Simulation summary

r²SCAN gives a Ga atom (neighbours O at 1.77, 1.80, 1.87 and 1.88 Å; nearest metal In at 2.94 Å; 2.42 Å from the defect) at interstitial H (charge +1; as a hydroxyl; nearest metals Ga at 2.4 Å, Ga at 2.6 Å, In at 2.7 Å, In at 2.8 Å and Ga at 2.9 Å) in InGaZnO₄ (amorphous, quench rate = 270 K/ps) (remark: not checked against measurements; a learned potential made the glass; without the cell's charged background, about 0.2 eV higher per unit of positive charge; with the core hole its sign may differ) an initial-state Ga 1s core-level shift (CLS) from the mean Ga binding energy in the defect-free film of 0.28 eV and an initial-state Ga 1s core-level shift (CLS) from the same atom's binding energy in the pristine structure of 0.41 eV. r²SCAN gives a Ga atom (bonded to 5 O; 3.81 Å from the defect) at interstitial H (charge +1; as a hydroxyl; nearest metals Ga at 2.4 Å, Ga at 2.7 Å, In at 2.7 Å, Zn at 2.8 Å and Ga at 2.9 Å) in amorphous mixed oxide of indium, gallium and zinc in the atomic proportions 2:3:1 (remark: not checked against measurements; a learned potential made the glass; without the cell's charged background, about 0.2 eV higher per unit of positive charge; with the core hole its sign may differ) an initial-state Ga 1s core-level shift (CLS) from the mean Ga binding energy in the defect-free film of -0.46 eV and an initial-state Ga 1s core-level shift (CLS) from the same atom's binding energy in the pristine structure of 0.05 eV.